Calculated properties

crystal	space group	method	phonon-assisted α for ħω just above Eg [per cm]	indirect (phonon-assisted) absorption coefficient 0.2 eV above the bandgap at 10 K [per cm]
MoO2F2	Fmm2	perturbation theory for phonon-assisted absorption (PBEsol, moved to HSE06's band edges)	906.4	549.9